Calculated properties

compound	system	method	remark	BE relative to a free SH radical (positive = bound), charge state 0 initial and final [eV]	Eb (positive = bound) vs. free SH radical, EF = E_VBM of Si0.75Ge0.25 [eV]	ΔEb (positive if bound) vs. free •SH, EF = (E_VBM + E_CBM)/2 of Si0.75Ge0.25 [eV]	binding energy (positive if bound) relative to a free SH radical, Fermi level at the CBM of Si0.75Ge0.25 [eV]
SiO2 on fully strained Si0.75Ge0.25(001) (a∥ = a_Si)	Si dangling bond (backed by two Si and one Ge, a model of the Pb1 centre) with added SH near the interface, at a depth of 1.0 Å in the Si0.75Ge0.25 from interface 1	HSE06 hybrid DFT	one site in one model; the site was built around H, so may be tight; a lower structure may be missing; the passivant also bonds to other atoms; its depth differs with its charge; not checked against measurements	2.24	2.24	2.24	2.11